Computed values

Compound  Symmetry  Case  Theory  Remark  Result
monoclinic (P21/c) Hf0.5Zr0.5O2 with Ca on 9.38% of the cation sites and compensating vacancies on 4.69% of the O sites  -  stress-free, one quasi-random Zr15Hf14Ca3O61 cell  r2SCAN+rVV10  not checked against measurements  mean high-frequency relative permittivity 4.53
Ru(C₂H₅)(CO)* on Ru(10-11)  -  -  rev-vdW-DF2  -  total net Bader charge summed over the adsorbate atoms -0.40 e; Δφ on adsorption at 0.93 nm² per adsorbate -0.76 eV; highest harmonic wavenumber of the adsorbate 3078 cm^-1
a-Ga₂O₃  -  Ga atom (bonded to 5 O; 3.95 Å from the defect) at interstitial H (charge +1; as a hydroxyl; nearest metals Ga at 2.4 Å, Ga at 2.4 Å, Ga at 2.7 Å, Ga at 2.7 Å and Ga at 2.7 Å)  HSE06 on r2SCAN geometries  such values missed their lab check; a learned potential made the glass  ⁷¹Ga quadrupole coupling constant (C_Q) 12.1 MHz
silicon carbide  P6₃mc, hexagonal  slip by 1/3[1-100] on the (0001) plane, 6H polytype, in the glide set, under 3% tensile strain along the plane's normal, counting the work against that constant stress  LDA on r2SCAN geometries  not checked against measurements  unstable stacking fault energy γ_usf with relaxation only normal to the slip plane 2857 mJ/m²; generalised stacking fault energy at complete slip, with relaxation restricted to the normal direction 2.8 mJ/m²
scandium trialuminide  Pm-3m, cubic  vacancy-assisted Nb migration, on Al's site, paired with a vacancy of Al  PBEsol on r2SCAN geometries  not checked against measurements; sensitive to the numerical settings; activation energies built on it missed their lab check  migration barrier in all three dimensions 1.26 eV; highest saddle-point energy for solute jumps, relative to the most stable solute–vacancy pair 1.26 eV
Ti on Mo's site beside O on S's site in free-standing monolayer 2H-MoS2  -  -  r2SCAN+rVV10  not checked against measurements  association energy (neutral defects, energy released on pairing) 0.46 eV
InF₃(01-12) facet  -  top In atom (originally bonded to 6 F) carrying 1 CO, 1.17 nm² cell  r2SCAN+rVV10  -  Bader charge q of the indium atom 2.22 e; summed ligand Bader charge 0.07 e; displacement of the In atom toward the vacuum 0.12 Å; shortest bond distance from the In atom to the surface 2.09 Å; remaining surface coordination of the In atom, ligands excluded 6
gas-phase dissociative ionization e⁻ + Hnacnac → CH3NC(CH3)CHC(CH3)NH + CH3⁺ + 2 e⁻  -  parent molecule: N,N'-dimethyl-2,4-pentanediimine (enamine)  B2GP-PLYP-D3(BJ)//ωB97X-D3(BJ)  this method's mean absolute error is over its lab check's limit; spin-contaminated  thermochemical onset at 0 K 12.97 eV
P-doped amorphous SiO2 (PSG) with eight Si atoms for every P atom (simulation cell Si₃₂P₄O₇₄)  -  one NH3 molecule, at one cell's lowest site, centred 2.25 Å from the nearest atom of the undisturbed glass, closest contact N to Si 1.98 Å  r2SCAN on r2SCAN+rVV10 geometries  not checked against measurements; the glass is a bond-switching model  solution energy (relative to the free gas, negative if bound) -0.67 eV
gaseous FeI2(CO)2  -  name: dicarbonyldiiodoiron  B2GP-PLYP-D3(BJ)//ωB97X-D3(BJ)  not checked against measurements; spin-contaminated; probably a little low, as the bonds to iodine come out too short  anion VDE 3.16 eV
Sn(NMe2)4 adsorbed on Si0.5Ge0.5(100)-(2×1), with one H on each dimer atom  -  coverage 0.82 per nm², intact  ωB97M-V//r2SCAN+rVV10  not checked against measurements; one random arrangement of the alloy; at best metastable, as a reacted form is lower in r2SCAN+rVV10  energy of adsorption, negative when adsorption is favorable -0.82 eV
amorphous In-Ga-Zn-O (In:Ga:Zn = 2:1:1)  -  In atom (bonded to 5 O; 2.64 Å from the defect) at an O vacancy holding one H (charge -1; as H on metal; the missing O was bonded to 1 In, 1 Ga and 1 Zn; nearest metals In at 2.2 Å, In at 2.6 Å, Ga at 3.3 Å, Zn at 3.6 Å and Ga at 3.8 Å)  LAK on r2SCAN geometries  such values missed their lab check, which had only other elements; a learned potential made the glass; it may ionize in a larger cell; metals trap two of the electrons, and in HSE06 such forms are almost never as stable as charge +1; includes a lasting rearrangement of the glass  C_Q (e²qQ/h) of ¹¹⁵In -243 MHz
α-cristobalite SiO2(101) with 4.9 Si-H per nm²  -  reaction SiMe3(NMe2) → SiMe3* + NMe2* (opening one of the surface's Si-O bonds; SiMe3(NMe2) = (dimethylamino)trimethylsilane), 1.63 nm² cell  r2SCAN+rVV10  this method missed its lab check on barriers  transition-state energy relative to the adsorbed state 1.74 eV; apparent barrier (transition state vs. separated reactants) 1.32 eV
amorphous AlF3  -  reaction Al* + 3 F* + SiH4(g) → Al vacancy + AlHF2(g) + SiH3F(g) at a top Al atom (originally bonded to 5 F), 1.39 nm² cell  RPBE//r2SCAN+rVV10  r2SCAN+rVV10 missed its lab check on which materials etch; one site of one small amorphous model  energy change of the overall reaction per etched atom 2.88 eV
IGZO  P2/m, monoclinic  Hf_In-Oᵢ complex, Ga and Zn ordered in rows, charge +1, on the In site with 6 O at 2.17 to 2.23 Å and the O site with 1 Ga at 1.94 Å and 3 In at 2.21 to 2.23 Å, atom: Hf with 7 O at 2.07 to 2.35 Å, part of the defect  r2SCAN ΔSCF  such values missed their lab check, which had only other elements; the frozen core may make Hf's shifts 10 to 20% too large  Hf 4f core-level shift with respect to Hf_Ga in the +1 charge state 0.23 eV; initial-state component of the Hf 4f XPS chemical shift, referenced to hafnium substituting for gallium in the +1 charge state 0.32 eV; final-state relaxation contribution to the Hf 4f BE shift (reference: Hf on the Ga sublattice at charge +1) -0.09 eV
PH₃/fluorinated m-ZrO₂(-111) (18.0 F nm⁻²)  -  coverage 0.75 per nm², intact  r2SCAN+rVV10  not checked against measurements; the surface is metastable, as it has a lower form; a bond of the surface opens  energy of adsorption, negative when adsorption is favorable -0.65 eV
Cu₂O(100) surface bearing 5.6 bridging OH groups per nm², representing the native oxide of copper  -  reaction O-H* + Ru(tmm)(CO)3 → O-Ru(CO)3(tmm·H)* (Ru(tmm)(CO)3 = tricarbonyl(trimethylenemethane)ruthenium) at a full inhibitor layer of butylphosphonic acid (bound by BuPO3H2 + OH* → PC4H10O3* + H2O; 5.6 per nm²), less one molecule per cell,, 1.43 nm² cell, gas at 10 Pa  transition-state theory on rev-vdW-DF2//r2SCAN+rVV10  not checked against measurements; from a constrained structure, not a true saddle; the final products' energy is unknown; the reference layer relaxed to a lower form; with estimated vibrations  log10 of the net turnover frequency in s⁻¹ at 150 °C, neglecting competing reactions -59.9; log10 of the net turnover frequency in s⁻¹ at 250 °C, neglecting competing reactions -48.6; log10 of the net turnover frequency in s⁻¹ at 350 °C, neglecting competing reactions -40.9
clean TiN(100) surface  -  reaction MoCl5 → MoCl4* + Cl* at a full inhibitor layer of hexanethiol (bound by HexSH → C6H13S* + ½ H2; 5.6 per nm²), less one molecule per cell,, 1.78 nm² cell  optB88-vdW//r2SCAN+rVV10  not checked against measurements; other bonds change too; the inhibitors move aside, over an unknown barrier  energy of the adsorbed products relative to the separated reactants -3.37 eV
beta-silicon nitride  -  point defect Bi_Si, net spin 0 μB at charge -1 and 1 μB at charge -2  DD-r2SCAN  it has rearranged away from the named sites  E(2−/−) - E_VBM 5.41 eV; E_CBM - E(2−/−) 1.54 eV
amorphous HfO₂ with 6.7 OH groups/nm²  -  surface O atom (bonded to Hf, and to Ti of the adsorbate; 0.2 Å above the adsorbate-free surface's top heavy atom) beside intact adsorbed TiCl4, coverage 0.84 per nm²  r2SCAN on r2SCAN+rVV10 geometries  one small patch, and a learned potential made the glass; a bond of the surface opens  initial-state Bader charge of O (no core hole) -1.05 e; Bader charge of O with the core hole (hole charge included) -0.68 e
SiF₃-NHSiH₃ + NH₄⁺/HF₂⁻ reaction in water (Si–N cleavage, silicon nitride cluster model)  -  3 further explicit waters, etchant at 1 mol/L, its parts already together, associative path  r2SCAN-D4/SMD//B3LYP-D4  this method missed its lab check  Gibbs free energy of the reactant complex relative to the separated reactants at 25 °C 23.1 kJ mol⁻¹; Gibbs free energy of the first intermediate (adduct) relative to the separated reactants at 25 °C -21.1 kJ mol⁻¹; Gibbs energy ΔG at 25 °C of transition state 2 (2 hydrogen transfers) referenced to infinitely separated reactants -3.8 kJ mol⁻¹; relative free energy at 25 °C of the adduct formed as the second intermediate, with the sum of the isolated reactants set to zero -12.1 kJ mol⁻¹; free energy of the Si–F bond-forming transition state TS3 relative to the isolated reactants at 25 °C -4.9 kJ mol⁻¹; Gibbs free energy change for forming the third intermediate (adduct) from the isolated reactants at 25 °C -84.6 kJ mol⁻¹
a-InZnO (In:Zn = 1:3)  -  Zn atom (bonded to 4 O; 3.83 Å from the defect) at interstitial H (charge +1; as a hydroxyl; nearest metals Zn at 2.3 Å, Zn at 2.3 Å, Zn at 2.5 Å, Zn at 2.5 Å and In at 2.6 Å)  LAK on r2SCAN geometries  such values missed their lab check; a learned potential made the glass  C_Q (e²qQ/h) of ⁶⁷Zn 18.2 MHz
Nb(CH₃O)₂* on Si-terminated NbSi₂(10-12)  -  -  RPBE//rev-vdW-DF2  the same calculation in rev-vdW-DF2 missed its lab check  formation energy referenced to solid Nb and gas-phase CH₄, H₂O and H₂ 0.48 eV
clean AlN(10-10) surface  -  surface Al atom (bonded to 3 N, and to C of the adsorbate; 0.1 Å above the adsorbate-free surface's top heavy atom) beside intact adsorbed AlMe3, coverage 1.08 per nm²  HSE06 ΔSCF on r2SCAN+rVV10 geometries  its lab check passed, but had no case like this; its calibration, in a metal, may not carry over; at best metastable, as a reacted form is lower  binding energy Eb of the aluminum 2p3/2 level with respect to the vacuum level of the surface without adsorbates (calibrated to one measured line) 77.98 eV